First-principles data

Crystal; Case; Functional; Remark; Result
α-cristobalite SiO2(101) with 4.9 Si-CH3 per nm²; etch step (*O)3Si(CH3) + H2O(g) → (*O)2Si(CH3)(OH) + *OH (H2O breaking the Si-O back bond), simulation cell of 1.63 nm²; r²SCAN+rVV10; -; "Si-O distance at the transition state (a bond that the reaction forms) 1.85 Å; O-H distance at the transition state (a bond that the reaction forms) 1.04 Å; scissile O–H bond length in the transition structure 1.47 Å; scissile Si–O bond length in the transition structure 1.85 Å; lower bound on the wavenumber of the unstable (imaginary) mode at the TS 218 1/cm"
a-Si3N4 with 4.3 NH2/nm² and 4.3 NH/nm²; "etch step (*N)Si(OH)3 + H2O(g) → *NH + Si(OH)4(g) (H2O breaking the last Si-N back bond; once the site has reacted with 2 H2O), surface Si with pre-reaction bonds to O of 1.62, 1.64 and 1.64 Å and to N of 1.75 Å, of which the 1.75 Å one breaks, lateral cell area 1.16 nm²"; r²SCAN+rVV10; "one patch of a glass that a learned potential made; one site of one small amorphous model; the surface is metastable, as it has a lower form"; "Si-O distance at the transition state (a bond that the reaction forms) 1.89 Å; N-H distance at the transition state (a bond that the reaction forms) 1.35 Å; scissile O–H bond length in the transition structure 1.17 Å; scissile Si–N bond length in the transition structure 2.00 Å; lower bound on the wavenumber of the unstable (imaginary) mode at the TS 989 1/cm"
H-terminated Si(111) (one H per surface Si atom); etch step (*Si)SiBr3 + H2O(g) → *SiH + SiBr3(OH)(g) (H2O breaking the last Si-Si back bond), simulation cell of 1.15 nm²; r²SCAN+rVV10; -; "Si-O distance at the transition state (a bond that the reaction forms) 1.76 Å; Si-H distance at the transition state (a bond that the reaction forms) 2.04 Å; scissile O–H bond length in the transition structure 1.06 Å; scissile Si–Si bond length in the transition-state geometry 3.17 Å; lower bound on the wavenumber of the unstable (imaginary) mode at the TS 381 1/cm"